Computed values

DFT-r2SCAN predicts that tungsten on the zirconium site in C2 N1 Ta1 Zr2 in #139 (1 in 10) has an average DOS within approximately ±0.4 eV of the Fermi level of 0.282 states/eV per atom.

DFT-PBEsol gives Co2 Fe2 Ni1 in #44 an average DOS within approximately ±0.4 eV of the Fermi level of 1.071 states/eV per atom, a spin polarization near the Fermi level of -55.31 % and a maximum local spin moment of 2.624 μ_B.

DFT-PBE gives cubic ZrN an average DOS within approximately ±0.4 eV of the Fermi level of 0.327 states/eV per atom.

WC gives Al1 Mg1 Si4 in #10 (remark: doubtful) an average DOS within approximately ±0.4 eV of the Fermi level of 0.242 states/eV per atom and a mixing energy relative to MgSi2 and AlSi2 in the R-3m structure of 11.01 meV atom⁻¹.

DFT-PBE predicts that neutral antisite molybdenum on the chromium sublattice in Cr1 Mo2 N4 W1 in #164 (32-atom cell) has an average DOS within approximately ±0.4 eV of the Fermi level of 0.481 states/eV per atom.

DFT-PBEsol gives a neutral La vacancy in LaSbTe in P4/nmm (24-atom cell) (remark: doubtful) an average DOS within approximately ±0.4 eV of the Fermi level of 0.497 states/eV per atom.

DFT (LDA) predicts that RhIr3O8 in Cmmm has an average DOS within approximately ±0.4 eV of the Fermi level of 0.460 states/eV per atom.

DFT (LDA) predicts that a neutral C interstitial in NbMoRu6 in P4/mmm (under +2% of biaxial strain in the (001) plane, 32-atom cell) has an average DOS within approximately ±0.4 eV of the Fermi level of 0.919 states/eV per atom.

DFT-PBEsol gives Hf2 O8 Ti1 V1 in #21 (remark: doubtful) an average DOS within approximately ±0.4 eV of the Fermi level of 0.269 states/eV per atom and a spin polarization near the Fermi level of 92.31 %.

DFT-PBEsol gives a neutral nickel vacancy (site 2 of 2) in Co1 Ni3 in #139 (32-atom cell) an average DOS within approximately ±0.4 eV of the Fermi level of 1.345 states/eV per atom, a spin polarization near the Fermi level of -65.91 %, a total spin moment per cell of 28.05 μ_B and a maximum local spin moment of 1.760 μ_B.

DFT-r2SCAN gives SnSi4C3Ge2 in P3m1 an average DOS within approximately ±0.4 eV of the Fermi level of 0.115 states/eV per atom.

DFT-r2SCAN gives a neutral Nb-on-Mo antisite (site 1 of 3) in NbMo3CN3 in P3m1 (32-atom cell) (remark: doubtful: the average over energy may be far from the value at the Fermi level itself, and can even change the other way) an average DOS within approximately ±0.4 eV of the Fermi level of 0.318 states/eV per atom.